DFT results

[PBEsol+DMFT] rhombohedral NiRhF6 (space group R-3), -2.4% (0001) biaxial strain: largest long-lived d-shell local moment in the paramagnetic state = 1.890 Bohr magnetons, max. d-shell μ_inst = 1.919 Bohr magnetons
[HSE] Cd6S3Se2Te (space group C2/m) (remark: doubtful: it includes the strain energy of another functional's geometry): formation enthalpy = -0.56 eV/atom
[TASK] orthorhombic zirconium orthogermanate (ZrGeO4) (space group Cmmm): mh* (harmonic average over directions) = 1.728 m₀
[r²SCAN] CsYTeSe (space group R3m): static dielectric constant ε0 = 11.7
[r²SCAN] D022 TaAl3 (space group I4/mmm), +2% biaxial strain in the (001) plane (remark: without LO-TO splitting): ω_max(Γ) = 340 cm^-1
[r²SCAN] CaPdZnGa2 (space group I-4m2): crystal density = 6.197 g cm⁻³, average nearest-neighbor distance ⟨dNN⟩ = 2.665 Å, cell length a = 4.234 Å, lattice parameter c = 10.50 Å, avg. NN distance at the Zn site (4 neighbors) = 2.519 Å
[r²SCAN-L] AlGa2B6 (space group R-3m): density of electronic states g(E) within roughly 0.4 eV on either side of the Fermi level = 0.144 states/eV per atom, ΔE_mix vs. P6/mmm AlB2 and P6/mmm GaB2 = 17.31 meV per atom
[SevenNet-0 (machine-learned potential)] tetragonal SrNi2P2 (space group I4/mmm): K0 = 68 GPa
[GGA-PBEsol] tetragonal TiRhPtAl (space group I-4m2), using the TiCoPtAl cell parameters: mean magnitude of the group velocity on the Fermi surface = 3.034 10⁵ m/s
[r²SCAN+D4] Cl3F (space group Cmc21): mean atomic volume = 23.8 Å^3/atom
[r²SCAN] CaPd2Au4 (space group I4/mmm): crystal density = 13.33 g cm⁻³, average nearest-neighbor distance ⟨dNN⟩ = 2.781 Å, cell length a = 6.933 Å, lattice parameter c = 5.396 Å, avg. NN distance at the Ca site (20 neighbors) = 3.411 Å
[MACE-MPA-0 (machine-learned potential)] monoclinic Rb4RhO4 (space group C2/m): formation enthalpy = -1.22 eV/atom
[vdW-DF] rhombohedral In4SSe3Te2 (space group R3m) (remark: doubtful: it includes the strain energy of another functional's geometry): formation enthalpy = -0.37 eV/atom
[MS0] Ba6Te2S3Se (space group C2): mh* (harmonic average over directions) = 0.607 m₀
[PET-MAD-S 1.6 (machine-learned potential)] tetragonal Hf8Rh2AgAu (space group I4/mmm), -1% (110) biaxial strain: mean atomic volume = 19.4 Å^3/atom
[GGA-PBEsol] tetragonal TiRhAl2 (space group P4/mmm): Debye temperature ΘD from the average sound velocity = 506.6 K
[SevenNet-0 (machine-learned potential)] tetragonal BaPtSi3 (space group I4mm): maximum zone-centre phonon frequency ω_max of the modelled cell = 306.5 cm^-1
[GGA-PBEsol] hexagonal SrNiCuSi (space group P63mc): mean atomic volume = 18.5 Å^3/atom
[GGA-PBEsol] rhombohedral AgTaCl6 (space group R-3), +1.5% (0001) biaxial strain: strain energy Es = 0.863 meV per atom, average in-plane stress (tensile positive) = 0.360 GPa
[r²SCAN] BaMgPd2 (space group R-3m): crystal density = 6.175 g cm⁻³, average nearest-neighbor distance ⟨dNN⟩ = 2.830 Å, cell length a = 4.591 Å, lattice parameter c = 16.55 Å, avg. NN distance at the Pd site (10 neighbors) = 3.026 Å
[v2-sregTM] tetragonal Cu2ZnZrSe4 (space group I-42m), strained +4.5% in shear between [001] and [100]: calculated lowest direct bandgap = 0.933 eV
[r²SCAN] Ca2Mg2AsSe2Cl (space group Imm2): cell length a = 5.599 Å, lattice constant b = 5.793 Å, lattice parameter c = 11.64 Å, crystal density = 3.492 g cm⁻³, average nearest-neighbor distance ⟨dNN⟩ = 2.732 Å
[AM05+U] Cd2Hg2ZnS5 (space group Imm2): mh* (harmonic average over directions) = 0.195 m₀
[r²SCAN+D3(BJ)] PdNb2S4Se2 (space group C2/m), -1% uniaxial strain along [010]: longest Nb bond length in the first coordination shell = 2.616 Å, strain averaged over the two transverse directions = 0.169 %